Crystal & Space group & Functional & Shear modulus μ [GPa] & Modulus of elasticity in tension [GPa] \\
\hline
Cs₈CrO₅(N₃)₃F & P1, no. 1 & r²SCAN+rVV10 & 6 & 15 \\
Lu-Fe-Ga compound Lu₂Fe₉Ga & P-6m2, no. 187 & r²SCAN & 70 & 178 \\
BaSi₂As₂ & P4₂mc, no. 105 & r²SCAN & 38 & 92 \\
CaCu₃HfTc₃O₁₂ & R-3, no. 148 & r²SCAN+U & 100 & 261 \\